Q: What does HSE give for the beryllium–zinc complex (Be(Al)–Zn(Al)) in AlN (aluminum nitride) (charge -1, spin 1/2, about Cs symmetry, nucleus: N with 4 Al at 1.88 to 1.90 Å, 2.92 Å from the atom with the most spin, mean of 2 alike)?
A: The isotropic ¹⁴N hyperfine coupling a is 2.27 MHz, the axial ¹⁴N hyperfine coupling b (A∥ = a + 2b) is 1.78 MHz, the quadrupole coupling eQVzz/h of ¹⁴N is 0.15 MHz, the field-gradient asymmetry η is 0.29, the net spin on the atom (in its Voronoi cell) is 0.030 electrons and the net s spin on the atom (in its PAW sphere) is 0.001 electrons.

Task: estimate the r2SCAN on HSE06 geometries result for the phosphorus–nitrogen complex (P(N)–N(i)) in GaN (gallium nitride) (charge 0, spin 1/2, about Cs symmetry, nucleus: N with 1 P at 1.61 Å and 3 Ga at 1.89 to 2.18 Å, part of the defect, 1.61 Å from the atom with the most spin) (remark: in a test radical the isotropic part was over 25% off the all-electron value).
Answer: isotropic ¹⁴N hyperfine coupling a 11.8 MHz and axial ¹⁴N hyperfine coupling b (A∥ = a + 2b) 8.68 MHz

Task: estimate the r2SCAN on HSE06 geometries result for magnesium incorporated on the boron sublattice (Mg(B)) in c-boron nitride (charge 0, spin 1/2, about C3v symmetry, nucleus: N with 4 B at 1.56 Å, 4.85 Å from the atom with the most spin, mean of 3 alike) (remark: in a test radical the isotropic part was over 25% off the all-electron value).
Answer: isotropic ¹⁴N hyperfine coupling a 1.20 MHz and axial ¹⁴N hyperfine coupling b (A∥ = a + 2b) 0.88 MHz